{"formula": "Sc₂Sr₂O₅", "sg": "P4/mmm, tetragonal", "xc": "PBEsol", "CBM effective mass [m0]": 0.74}
{"formula": "MgRbCsSe₂", "sg": "I4̄m2, tetragonal", "xc": "vdW-DF3-opt2", "CBM effective mass [m0]": 0.23}
{"formula": "LiClF₂", "sg": "P6₃/mmc, hexagonal", "xc": "GAM", "CBM effective mass [m0]": 0.97}
{"formula": "Ag₂NaTlSe₂", "sg": "P3̄m1, trigonal", "xc": "LMBJ", "CBM effective mass [m0]": 0.14}
{"formula": "Ga₂In₄P₃As₃", "sg": "Pmm2, orthorhombic", "xc": "r2SCAN", "CBM effective mass [m0]": 0.05}
{"formula": "CaGeTe₂", "sg": "R3̄m, rhombohedral", "xc": "r2SCAN", "CBM effective mass [m0]": 0.25}
{"formula": "TiSi₅C₆", "sg": "P3m1, trigonal", "xc": "r2SCAN", "CBM effective mass [m0]": 0.51}
{"formula": "PbSrS₂", "sg": "P4/mmm, tetragonal", "xc": "PBEsol", "CBM effective mass [m0]": 0.15}